r2SCAN gives a Ga atom (neighbours O at 1.82, 1.84, 1.87 and 1.88 Å; nearest metal Zn at 2.81 Å) in amorphous InGaZnO$_4$ with a low mass density of 4.75 g cm⁻³ (defect-free quenched configuration #4) (remark: not checked against measurements; a learned potential made the glass) an initial-state Ga 1s core-level binding energy shift relative to the Ga average in the defect-free film of -0.11 eV.